compound	space group	system	theory	remark	result	observed
MoP2	Pa-3	-	DFT-r2SCAN	-	formation energy from the elements 0.09 eV atom⁻¹	-
Ga5InFe2Ti8	I4/mmm, no. 139	-	DFT-PBEsol	-	formation energy from the elements -0.43 eV atom⁻¹	-
NpH3	P-3m1	+2.4% biaxial strain in the (0001) plane	DFT-HSE06	-	mean density of states in a window of roughly ±0.4 eV centred on EF 0.228 states/eV per atom	-
BiSn2Ag6Ni3	P3m1, no. 156	-	DFT-r2SCAN	-	density 9.990 g/cm³; mean nearest-neighbour distance 2.668 Å; length of lattice vector a 4.468 Å; lattice parameter c 12.21 Å; avg. 1NN shell distance (Ag site) 2.908 Å	-
TaMg2Se3	P-3m1, no. 164	-	DFT-r2SCAN	-	K0 87 GPa	-
Al5Fe6Mn	Cmmm, no. 65	-	MACE-MPA-0 (machine-learned potential)	without LO-TO splitting	maximum zone-center phonon frequency (no LO-TO splitting) 350 cm-1	-
Zn5Se4Te	R3m, no. 160	-	mBJ	-	computed energy band gap 1.81 eV	-
lead monotelluride	P63/mmc, no. 194	-	DFT-PBEsol	-	arithmetic mean of the Voigt and Reuss shear moduli 20.62 GPa; polycrystalline Young's modulus (Hill) 53.32 GPa; c11 55.05 GPa; c12 30.27 GPa; c13 36.80 GPa; c33 76.66 GPa	PbTe (cubic, Fm-3m): shear modulus = 22 GPa (293 K, polycrystal average from single-crystal data), Young's modulus = 56 GPa (polycrystal, 293 K, isotropic average from single-crystal data)
In2AlSb3	Fmmm	-	DFT-r2SCAN	-	volume 26.7 A^3/atom	-
Mg8SeTe7	Pmm2, no. 25	uniaxially strained by +3% along [010]	DFT (LDA)	-	computed energy band gap 1.84 eV	-
HgCdSn2Se4	P2/m, no. 10	-	DFT-HSE06	doubtful: it includes the strain energy of another functional's geometry	formation energy from the elements -0.33 eV atom⁻¹	-
InFe5Mn2	I4/mmm, no. 139	-	DFT-PBEsol	-	c44 140.9 GPa; highest spin magnetic moment among all atomic sites 2.561 Bohr magnetons; Poisson's ratio (Hill) 0.348; longitudinal wave velocity of the polycrystalline aggregate 5.423 km/s; transverse acoustic velocity vT in polycrystalline form 2.620 km/s; elastic-constant Debye temperature TD 385.2 K	-
Pd8Pt2Mn	C2/m, no. 12	FM	N12	-	mean density of states in a window of roughly ±0.4 eV centred on EF 1.376 states/eV per atom; spin polarization around the Fermi energy 9.52 %; highest spin magnetic moment among all atomic sites 3.742 Bohr magnetons	-
La3CuO6	P2/m	-	DFT-PBEsol	-	volume 14.5 A^3/atom	-
Fe14MnSi	Cmmm, no. 65	-	SOGGA	doubtful: it includes the strain energy of another functional's geometry	formation energy from the elements -0.08 eV atom⁻¹	-
La2SbSe	Fd-3m, no. 227	-	DFT-HSE06	doubtful: it includes the strain energy of another functional's geometry	energy difference ΔE with respect to the R-3m ordered configuration -0.995 meV/atom	-